DFT results

| Formula | Symmetry | Functional | Result |
|---|---|---|---|
| Rb2Pb2Te3 | No. 199 | r²SCAN | volume 48.6 Å³ per atom |
| Th4Pa3Ru3 | No. 186 | r²SCAN | modulus of rigidity 30 GPa; tensile modulus 80 GPa |